* Al(CH3)2Cl adsorbed on Al/Rh-terminated RhAl(110) precovered with 5.9 Cl per nm², 1.01 nm² cell: rev-vdW-DF2 (remark: the layer rearranges into a higher form than its reference, and a lower one may exist; an adsorbed state may be short-lived) sum of net atomic Bader charges over the adsorbate 0.22 e, ΔΦ (after minus before adsorption) -0.29 eV, maximum harmonic vibrational wavenumber of the adsorbate 3041 cm^-1
* WSi2 (tungsten disilicide) (space group I4/mmm, tetragonal), Ir substitutional on W (Ir_{W}): r²SCAN (remark: not checked against measurements; may not be converged with the cell's size) defect formation energy of dissolved Ir, chemical potentials fixed by bulk Ir and bulk W 1.20 eV
* reaction of the F⁻ anion with the silicon nitride model compound Si(NH2)2(OH)-NHSiH3 to break the Si–N bond under aqueous conditions, 4 extra explicit H2O, [etchant] = 1 M, associative alternative to the lowest pathway found: r2SCAN-D4/SMD//B3LYP-D4 (remark: this method missed its lab check; ωB97M-V's Si-N barriers are far below those from measured etch rates) ΔG‡ at 25 °C (maximum rise in G from the reactants or any prior minimum) 65.7 kJ mol⁻¹
* a-GaZnO (Ga:Zn = 1:1), O atom (neighbours Ga at 1.83 Å (which has 4 O), Ga at 1.90 Å (4 O), Ga at 2.12 Å (4 O); 2.57 Å from the defect) at interstitial H (charge -1; as H on metal; nearest metals Ga at 1.5 Å, Zn at 2.1 Å, Ga at 2.7 Å, Zn at 2.9 Å and Ga at 3.1 Å): HSE06 on r2SCAN geometries (remark: such values missed their lab check; a learned potential made the glass; usually not the lowest form at this charge; includes a lasting rearrangement of the glass) nuclear quadrupole coupling constant C_Q of ¹⁷O 5.70 MHz, η_Q 0.41
* amorphous In-Ga oxide (In:Ga = 1:1), In atom (bonded to 5 O; 3.36 Å from the defect) at an O vacancy with one H 4.3 Å away (charge -1; as H on metal; the missing O was bonded to 1 In and 2 Ga; the metals nearest to the vacant site are Ga at 1.6 Å, Ga at 1.7 Å, In at 1.8 Å, Ga at 2.7 Å and Ga at 4.2 Å): r²SCAN (remark: not checked against measurements; a learned potential made the glass; metals trap two of the electrons, and in HSE06 such forms are almost never as stable as charge +1; without the cell's charged background, about 0.2 eV higher per unit of positive charge; with the core hole its sign may differ) initial-state In 1s core-level binding energy shift relative to the In average in the defect-free film 0.39 eV, initial-state ΔBE(In 1s) vs. the same atom without the defect -0.12 eV
* Mo(110), with half a layer of O in threefold hollows (2×1), surface Mo atom (bonded to 2 O and 10 Mo, and to O of the adsorbate; 1.0 Å below the adsorbate-free surface's top heavy atom) beside reacted Ti(OiPr)4 (split into C9H21O3Ti (on Mo and O) and C3H7O (on Mo)), coverage 0.55 per nm²: r2SCAN on r2SCAN+rVV10 geometries (remark: other products may be lower) Q_Bader of Mo (ground state) 0.72 e, final-state partial charge on Mo from Bader analysis, including the charge of the core hole 0.28 e
* otherwise unpassivated InN(11-20) surface, reaction H2(g) + CH3* → H* + CH4(g) (exchange with a surface group; the molecule's H atom bonds to the surface group's C atom, and the rest of the molecule stays on the surface) at a surface In atom, with an H-terminated N neighbour, 1.40 nm² supercell: transition-state theory on HSE06-D3(BJ)//r2SCAN+rVV10 (remark: not checked against measurements) lg(r/s⁻¹) per free surface site, gas → TS, 1 Torr, 400 °C -5.1, lg(r/s⁻¹) per free surface site, gas → TS, 1 Torr, 550 °C -3.6, lg(r/s⁻¹) per free surface site, gas → TS, 1 Torr, 700 °C -2.6
* bixbyite indium oxide (space group Ia-3, cubic), B substitutional on In (B_{In}), B_In with charge +2, C2 host site, relaxed off-site configuration, phonon scattering by free carriers ignored: HSE06 (partly with r2SCAN force constants) + T-matrix and Boltzmann transport (remark: the same calculation in r2SCAN missed its lab check on dopants that give free carriers; the defect's scattering is probably a little low) concentration of defects at which the phonon thermal conductivity at room temperature falls by 10% 2.4e+19 cm⁻³, concentration of defects at which the phonon thermal conductivity at room temperature falls by 50% 4.5e+20 cm⁻³
* reaction Co(CH2CHCH2)(CO)3* → Co(CH2CHCH2)(CO)2* + CO* on Co/Si-terminated CoSi(100) precovered with 5.1 CH3 per nm², simulation cell of 1.56 nm² in the surface plane: harmonic transition-state theory on RPBE//rev-vdW-DF2 (remark: may be too fast, as any rise to the separated fragments isn't counted) log10 of the reactive sticking probability at 300 °C, assuming no blocking by the layer -18.4
* amorphous In-Zn oxide (In:Zn = 1:2), O atom (bonded to 4 Zn; 2.97 Å from the defect) at an O vacancy holding one H (charge -1; as H on metal; the missing O was bonded to 2 In and 2 Zn; nearest metals Zn at 1.9 Å, In at 2.1 Å, Zn at 2.4 Å, In at 2.5 Å and Zn at 2.9 Å): LAK on r2SCAN geometries (remark: such values missed their lab check; a learned potential made the glass; it may ionize in a larger cell; metals trap two of the electrons, and in HSE06 such forms are almost never as stable as charge +1; includes a lasting rearrangement of the glass) nuclear quadrupole coupling constant C_Q of ¹⁷O 2.39 MHz
* cubic diamond (carbon), B at an interstitial site (B_{i}), spin magnetic moments of 0 and 1 μB in charge states -1 and -2, respectively, metastable in charge state -1: r²SCAN (remark: the same atoms are lower as another defect; one charge would lose its carrier to a band) mass-weighted structural difference ΔQ = (Σ m_i ΔR_i²)^½ between charge states -1 and -2 0.62 amu^½ Å, maximum atomic displacement between charge states -1 and -2 0.08 Å
* beta-silicon nitride, As substitutional on Si (As_{Si}), RTA at 300 K, 1×10²⁰ cm⁻³ defects in the -3 charge state, As displaced on relaxation into an interstitial–vacancy-like pair, without phonon–carrier scattering: PBEsol (partly with r2SCAN force constants) + T-matrix and Boltzmann transport (remark: the same calculation in r2SCAN missed its lab check on dopants that give free carriers; the defect's scattering is probably a little low; this method makes the pure crystal's conductivity far too high) 50% accumulation frequency of the lattice thermal conductivity 3.0 THz, cutoff phonon mean free path for 50% accumulation of κ_lat 69 nm
* amorphous In-Ga-Zn oxide (In:Ga:Zn = 4:2:3), O atom (neighbours Ga at 1.84 Å (which has 4 O), Ga at 1.86 Å (4 O), In at 2.12 Å (6 O)), defect-free, quenched sample 5, 1 eV broadening, energy scale calibrated to ZnO's measured peak: LAK with a full core hole on r2SCAN geometries (remark: such values missed their lab check; a learned potential made the glass) O K-edge absorption threshold (taken at a cross-section of 0.25 Mb) 532.54 eV, O K-edge XAS centroid (528–548 eV) 538.73 eV, O K-edge XAS peak position (1st of 2 peaks) 534.0 eV, O K-edge NEXAFS peak energy (2nd peak out of 2) 538.1 eV
* TiB2 (space group P6/mmm), Ge on Ti's site, rich limits set by the pure elements or spontaneous vacancies, ignoring other compounds: optB86b-vdW on r2SCAN geometries (remark: not checked against measurements; may not be converged with the cell's size) dissolution energy of Ge from bulk Ge (Ti-rich) 7.10 eV, dissolution energy of Ge from bulk Ge (B-rich) 3.81 eV
* the aqueous oxidation of the Si-Si bond of SiH-Si at a corner of a ten-atom cage cut from silicon and capped with H, as on a (111) face (a cluster model of silicon) by H2SO5, 3 further explicit waters, etchant at 1 mol/L, its parts already together, one-step oxidation: ωB97M-V/SMD//B3LYP-D4 (remark: this method missed its lab check) relative electronic energy of the pre-reactive complex (separated reactants set to zero) -25.1 kJ mol⁻¹, electronic energy of the transition state relative to the separated reactants (2 Si-O bonds form, Si-Si breaks, O-O breaks and 2 H transfers) 92.9 kJ/mol, ΔE_el(separated reactants → product complex) -506.6 kJ mol⁻¹
* rutile GeO2 (space group P42/mnm), Al on Ge's site next to Ga on Ge's site, in its lowest form at each charge: HSE (remark: not checked against measurements) defect relaxation volume in charge state -1 at E_F = E_VBM 3.2 Å³, relaxation volume (charge state -1, electron reservoir at the CBM) -5.2 Å³
* gas-phase dissociative ionization e⁻ + MoCpCl2 → MoCl2 + Cp⁺ + 2 e⁻: CCSD(T)//ωB97X-D3(BJ) (remark: not checked against measurements) 0 K thermochemical threshold energy 12.34 eV
* Al3Sc (scandium trialuminide) (space group Pm-3m, cubic), L12 phase, uniaxially strained perpendicular to the (100) planes, in-plane lattice constrained: RPBE (remark: past the first instability in r2SCAN) true tensile stress at 15% strain 13.7 GPa, true tensile stress at 18% strain 14.4 GPa, true tensile stress at 21% strain 15.1 GPa, true tensile stress at 24% strain 15.7 GPa, true tensile stress at 27% strain 16.1 GPa, true tensile stress at 30% strain 16.3 GPa
* SiH3 adsorbed on Si-terminated IrSi(011) (axes b < a < c) precovered with 8.9 CH3 per nm², simulation cell of 1.57 nm² in the surface plane: r2SCAN+rVV10//rev-vdW-DF2 (remark: the same calculation in rev-vdW-DF2 missed its lab check on clean surfaces; the layer has a lower arrangement that the search missed) ΔE_form (ref. SiH4(g) and H2(g)) -1.03 eV
* zircon (ZrSiO4), H at an interstitial site (H_{i}), charge 0, spin 1/2, about C1 symmetry, nucleus: O with 1 Si at 1.61 Å and 2 Zr at 2.16 to 2.19 Å, 2.16 Å from the atom with the most spin: r2SCAN on HSE06 geometries (remark: this charge is never the stable one) Voronoi atomic spin population ρ 0.037 electrons
* amorphous SiBCN with 8% H (modelled as Si28B24N54C8H10), reaction Si-C + CH3OH → Si-OCH3 + H-C of one molecule with one Si-C bond, at one 1.82 Å bond picked for a low transition state, with the attacked Si bonded to 3 N and 1 C, and the leaving C to 1 B and 2 Si at angles of 106° and 133° to the bond: PBE0-D3(BJ) on r2SCAN+rVV10 geometries (remark: not checked against measurements; the glass is a bond-switching model; other bonds change too; this glass's gap and easiest reactions may be those of defects; counted from a lower form of the glass) initial-state energy (molecule next to the bond) referenced to the free gas and the bare glass -0.74 eV
* a Si dangling bond (backed by three C) near the interface of SiO2 on the polar faces of 4H-SiC (model 3), 0.6 Å into the 4H-SiC from interface 1, the Si face, (0001), of 4H-SiC against SiO2, total charge -1, reaction: Si-H + H in a bond of the channel → bare Si + H2: HISS (remark: one path at one site in one model; the bonds that change differ from those named; the same calculation in HSE06 missed its lab check) energy of the initial state relative to the neutral dangling bond alone, H2 in the gas and an electron at the conduction edge of 4H-SiC -1.16 eV, energy of the transition state relative to the neutral dangling bond alone, H2 in the gas and an electron at the conduction edge of 4H-SiC 0.62 eV, energy of the final state relative to the neutral dangling bond alone, H2 in the gas and an electron at the conduction edge of 4H-SiC -0.39 eV
* non-crystalline In–Ga–Zn oxide with [In]:[Ga]:[Zn] = 1:4:1, O atom (bonded to 1 In, 2 Ga and 1 Zn; 2.44 Å from the defect) at an O vacancy holding one H (charge -1; as H on metal; the missing O was bonded to 1 In, 2 Ga and 1 Zn; nearest metals Ga at 1.7 Å, Zn at 2.1 Å, In at 2.3 Å, Ga at 2.6 Å and Ga at 3.4 Å): LAK on r2SCAN geometries (remark: such values missed their lab check; a learned potential made the glass; metals trap two of the electrons, and in HSE06 such forms are almost never as stable as charge +1; includes a lasting rearrangement of the glass; the sign means little, as η is near 1) nuclear quadrupole coupling constant C_Q of ¹⁷O 1.73 MHz
* aqueous Si-O scission with HF2⁻ as the etching species (Si(OSiH3)F2-OSiH3 cluster for SiO2), associative pathway, 2 additional explicit waters, etchant concentration 1 mol/L: LC-ωPBE-D3(BJ)/SMD//B3LYP-D4 (remark: this method missed its lab check; the change with temperature is unreliable) per-bond log10 TST rate (rate in s⁻¹) for 1 M etchant at T = 80 °C 5.7